Relaxed structures from a DFT study of SiCl adsorbed on Si-terminated Mo3Si(110) precovered with 8.9 C per nm²

They can include metastable forms and reference structures, such as a clean host or a free molecule. Learned potentials proposed many of the starting structures, and made any amorphous part.

A slab (C12ClMo48Si25), relaxed in rev-vdW-DF2 with the first 32 atoms held:
86
Lattice="11.9807 0 0 -3.9936 11.2955 0 0 0 22.5" pbc="T T F"
Si 5.99 0 6
Si 9.984 1.412 6
Si 1.997 2.824 6
Si 5.99 4.236 6
Si -1.997 5.648 6
Si 1.997 7.06 6
Si 5.99 8.472 6
Si -1.997 9.884 6
Mo 0.499 0.706 6.865
Mo 3.494 0.706 6.865
Mo -0.499 3.53 6.865
Mo 8.486 3.53 6.865
Mo 4.493 6.354 6.865
Mo 7.488 6.354 6.865
Mo 0.499 9.178 6.865
Mo 3.494 9.178 6.865
Mo 7.987 0.706 7.729
Mo 5.99 2.118 7.729
Mo 3.994 3.53 7.729
Mo 1.997 4.942 7.729
Mo 0 6.354 7.729
Mo -1.997 7.766 7.729
Mo 7.987 9.178 7.729
Mo 5.99 10.589 7.729
Mo 1.498 2.118 8.594
Mo 10.483 2.118 8.594
Mo 6.489 4.942 8.594
Mo 9.485 4.942 8.594
Mo 2.496 7.766 8.594
Mo 5.491 7.766 8.594
Mo -1.498 10.589 8.594
Mo 1.498 10.589 8.594
Si -0.003 8.4 9.312
Si 11.921 0.033 9.413
Si 0.002 4.258 9.428
Si 3.987 5.634 9.417
Si 8.021 7.103 9.406
Si 3.969 9.912 9.432
Si 3.997 1.346 9.525
Si 7.967 2.803 9.468
Mo 2.585 3.524 10.331
Mo -2.685 9.249 10.313
Mo 9.387 0.695 10.377
Mo 6.485 0.769 10.441
Mo 5.483 3.517 10.382
Mo 1.477 6.248 10.374
Mo 6.423 9.272 10.412
Mo -1.438 6.422 10.629
Mo 8.019 4.998 10.98
Mo 2.001 8.955 11.026
Mo 0.03 2.118 11.101
Mo 10.042 3.569 11.11
Mo 6.049 6.403 11.05
Mo 4.071 7.682 11.143
Mo -0.116 10.174 11.141
Mo 1.954 0.598 11.217
C -1.432 8.288 11.633
Mo 4.551 1.833 12.126
Mo 0.53 4.675 12.119
Mo 4.108 10.492 12.118
C 10.15 1.589 12.193
Mo 3.543 4.947 12.162
Mo 8.39 7.953 12.185
Mo 7.198 10.892 12.216
Mo 8.041 2.187 12.338
C 2.316 7.011 12.256
C 6.541 0.854 12.642
C -2.933 10.137 12.575
C 5.172 3.76 12.706
C -0.942 5.842 12.741
Mo 0.204 7.659 12.681
Si 2.034 2.753 12.874
Si 1.637 10.573 12.944
C 8.387 4.17 12.952
Si 5.819 8.594 12.963
Si 9.273 5.808 13.14
C 2.849 1.172 13.222
Si 6.586 4.813 13.182
C 0.11 9.676 13.436
Si -1.424 10.684 13.517
C 2.089 4.427 13.62
C 5.646 10.352 13.579
Si 9.444 0.844 13.933
Si 1.818 6.189 14.023
Si 6.939 6.937 14.161
Cl 7.301 7.232 16.208

A slab (C12ClMo48Si25), relaxed in rev-vdW-DF2 with the first 32 atoms held:
86
Lattice="11.9807 0 0 -3.9936 11.2955 0 0 0 22.5" pbc="T T F"
Si 5.99 0 6
Si 9.984 1.412 6
Si 1.997 2.824 6
Si 5.99 4.236 6
Si -1.997 5.648 6
Si 1.997 7.06 6
Si 5.99 8.472 6
Si -1.997 9.884 6
Mo 0.499 0.706 6.865
Mo 3.494 0.706 6.865
Mo -0.499 3.53 6.865
Mo 8.486 3.53 6.865
Mo 4.493 6.354 6.865
Mo 7.488 6.354 6.865
Mo 0.499 9.178 6.865
Mo 3.494 9.178 6.865
Mo 7.987 0.706 7.729
Mo 5.99 2.118 7.729
Mo 3.994 3.53 7.729
Mo 1.997 4.942 7.729
Mo 0 6.354 7.729
Mo -1.997 7.766 7.729
Mo 7.987 9.178 7.729
Mo 5.99 10.589 7.729
Mo 1.498 2.118 8.594
Mo 10.483 2.118 8.594
Mo 6.489 4.942 8.594
Mo 9.485 4.942 8.594
Mo 2.496 7.766 8.594
Mo 5.491 7.766 8.594
Mo -1.498 10.589 8.594
Mo 1.498 10.589 8.594
Si 7.974 2.813 9.443
Si 0.038 4.238 9.412
Si 4.006 5.656 9.391
Si 8.001 7.132 9.421
Si -0.022 8.448 9.397
Si 3.992 9.922 9.436
Si 7.993 11.26 9.428
Si 3.997 1.422 9.461
Mo 2.588 3.557 10.348
Mo -1.354 6.376 10.316
Mo 9.392 0.741 10.39
Mo 6.529 0.79 10.401
Mo 1.524 6.257 10.375
Mo 6.424 9.324 10.434
Mo 5.505 3.472 10.456
Mo -2.46 9.014 10.607
Mo 7.928 4.972 10.987
Mo 2.006 9.068 11.017
Mo 0.027 10.53 10.995
Mo 0.016 2.123 11.082
Mo 10.039 3.654 11.134
Mo 6.002 6.47 11.085
Mo 1.93 0.606 11.207
Mo 4.018 7.758 11.155
Mo 4.53 1.742 12.075
Mo 0.478 4.749 12.107
Mo 3.6 5.065 12.084
C -2.041 7.393 12.053
Mo 4.078 10.596 12.142
C 10.164 1.657 12.191
Mo -0.027 7.787 12.219
Mo 7.166 10.909 12.24
Mo 8.066 2.288 12.336
C 5.701 4.619 12.259
C 2.217 7.116 12.305
Mo 7.956 7.845 12.304
C -2.921 10.156 12.44
C 6.493 0.975 12.601
Si 2.064 2.815 12.853
C 8.691 4.35 12.95
Si -1.868 5.651 12.903
Si 5.631 8.708 13.026
Si 1.662 10.635 12.999
C 2.814 1.201 13.227
C 0.079 9.694 13.162
Si 7.047 5.201 13.425
Si -1.454 10.692 13.439
C 2.217 4.51 13.554
C -0.236 6.11 13.621
C 5.627 10.47 13.638
Si 9.44 0.959 13.937
Si 1.575 6.188 13.948
Si 7.051 7.327 14.474
Cl 6.963 7.554 16.528

A slab (C12ClMo48Si25), relaxed in rev-vdW-DF2 with the first 32 atoms held:
86
Lattice="11.9807 0 0 -3.9936 11.2955 0 0 0 22.5" pbc="T T F"
Si 5.99 0 6
Si 9.984 1.412 6
Si 1.997 2.824 6
Si 5.99 4.236 6
Si -1.997 5.648 6
Si 1.997 7.06 6
Si 5.99 8.472 6
Si -1.997 9.884 6
Mo 0.499 0.706 6.865
Mo 3.494 0.706 6.865
Mo -0.499 3.53 6.865
Mo 8.486 3.53 6.865
Mo 4.493 6.354 6.865
Mo 7.488 6.354 6.865
Mo 0.499 9.178 6.865
Mo 3.494 9.178 6.865
Mo 7.987 0.706 7.729
Mo 5.99 2.118 7.729
Mo 3.994 3.53 7.729
Mo 1.997 4.942 7.729
Mo 0 6.354 7.729
Mo -1.997 7.766 7.729
Mo 7.987 9.178 7.729
Mo 5.99 10.589 7.729
Mo 1.498 2.118 8.594
Mo 10.483 2.118 8.594
Mo 6.489 4.942 8.594
Mo 9.485 4.942 8.594
Mo 2.496 7.766 8.594
Mo 5.491 7.766 8.594
Mo -1.498 10.589 8.594
Mo 1.498 10.589 8.594
Si 11.968 0.003 9.395
Si 7.921 2.799 9.443
Si 0.013 4.273 9.43
Si 4.001 5.649 9.415
Si -0.053 8.391 9.441
Si 3.984 9.905 9.401
Si 3.997 1.425 9.49
Si 8.007 7.1 9.478
Mo 9.362 0.662 10.343
Mo 6.513 0.744 10.413
Mo 2.538 3.579 10.374
Mo 1.463 6.247 10.402
Mo -2.563 9.213 10.353
Mo 6.45 9.31 10.367
Mo 5.471 3.53 10.49
Mo -1.455 6.408 10.542
Mo 10.014 3.495 10.969
Mo 8.005 4.897 11.033
Mo 2.02 9.056 10.988
Mo 0.032 10.461 11.034
Mo 0.03 2.054 11.07
Mo 4.054 7.767 11.084
Mo 1.966 0.59 11.212
Mo 6.071 6.469 11.208
C 10.077 1.576 12.076
Mo 4.591 1.742 12.088
Mo 3.471 5.19 12.147
Mo 4.142 10.474 12.11
Mo 0.33 4.519 12.221
C 2.222 7.164 12.192
Mo 8.512 7.887 12.228
Mo 7.256 10.885 12.194
C 5.492 4.661 12.317
Mo 8.03 2.231 12.354
Mo 0.067 7.727 12.436
C -2.846 10.051 12.499
C 6.521 0.928 12.647
C -1.81 6.916 12.775
Si 2.215 2.892 12.866
Si 5.861 8.709 12.937
Si 1.737 10.575 13
C 8.35 4.262 13.106
Si 10.016 5.098 13.079
C 2.848 1.215 13.178
C 6.794 7.155 13.244
C 0.139 9.696 13.215
Si 6.805 5.301 13.478
Si -1.394 10.706 13.474
C 2.115 4.586 13.614
C 5.748 10.469 13.608
Si 9.614 1.022 13.927
Si -0.485 2.64 13.891
Si 1.552 6.307 13.87
Cl 0.706 2.297 15.637

A slab (C12Mo48Si24), relaxed in rev-vdW-DF2 with the first 32 atoms held:
84
Lattice="11.9807 0 0 -3.9936 11.2955 0 0 0 22.5" pbc="T T F"
Si 5.99 0 6
Si 9.984 1.412 6
Si 1.997 2.824 6
Si 5.99 4.236 6
Si -1.997 5.648 6
Si 1.997 7.06 6
Si 5.99 8.472 6
Si -1.997 9.884 6
Mo 0.499 0.706 6.865
Mo 3.494 0.706 6.865
Mo -0.499 3.53 6.865
Mo 8.486 3.53 6.865
Mo 4.493 6.354 6.865
Mo 7.488 6.354 6.865
Mo 0.499 9.178 6.865
Mo 3.494 9.178 6.865
Mo 7.987 0.706 7.729
Mo 5.99 2.118 7.729
Mo 3.994 3.53 7.729
Mo 1.997 4.942 7.729
Mo 0 6.354 7.729
Mo -1.997 7.766 7.729
Mo 7.987 9.178 7.729
Mo 5.99 10.589 7.729
Mo 1.498 2.118 8.594
Mo 10.483 2.118 8.594
Mo 6.489 4.942 8.594
Mo 9.485 4.942 8.594
Mo 2.496 7.766 8.594
Mo 5.491 7.766 8.594
Mo -1.498 10.589 8.594
Mo 1.498 10.589 8.594
Si 0.011 8.413 9.275
Si 11.935 0.048 9.392
Si 0.005 4.238 9.418
Si 4.026 5.619 9.44
Si 8 7.094 9.396
Si 3.956 9.916 9.432
Si 4.012 1.343 9.535
Si 7.99 2.795 9.471
Mo 2.593 3.487 10.331
Mo -2.724 9.217 10.31
Mo 6.417 9.324 10.339
Mo 9.403 0.695 10.387
Mo 6.495 0.761 10.433
Mo 1.528 6.215 10.374
Mo 5.533 3.53 10.466
Mo -1.403 6.464 10.539
Mo 7.996 5.01 10.946
Mo 1.962 8.942 11.031
Mo 0.017 2.108 11.113
Mo 4.028 7.707 11.131
Mo 1.923 0.569 11.217
Mo 10.084 3.701 11.228
Mo 6.063 6.501 11.169
Mo -0.154 10.113 11.151
C -1.445 8.267 11.606
Mo 4.461 1.646 12.117
Mo 0.628 4.648 12.121
Mo 4.075 10.48 12.126
C 10.14 1.616 12.195
Mo 3.594 4.934 12.174
Mo 8.342 7.976 12.191
Mo 7.187 10.895 12.227
Mo 8.043 2.192 12.336
C 2.298 7.016 12.262
C -1.105 5.508 12.486
C -2.941 10.119 12.521
C 6.542 0.817 12.608
C 5.117 3.485 12.61
Mo 0.151 7.529 12.639
Si 5.895 8.617 12.821
Si 2.051 2.71 12.902
Si 6.431 4.681 12.949
C 8.304 4.17 12.953
Si 1.571 10.563 12.955
Si 9.208 5.801 13.212
C 2.794 1.093 13.265
C 0.076 9.563 13.431
Si -1.452 10.6 13.533
C 2.172 4.396 13.628
C 5.602 10.315 13.568
Si 9.446 0.819 13.921
Si 1.792 6.154 14.023
